Simulation summary

DFT (r2SCAN) run on Cs2NaAlBr6 [Fm-3m] finished: theoretical E_gap = 3.3 eV
HISS run on Sc3In2GaN6 [P3m1] finished: electron band mass = 0.26 mₑ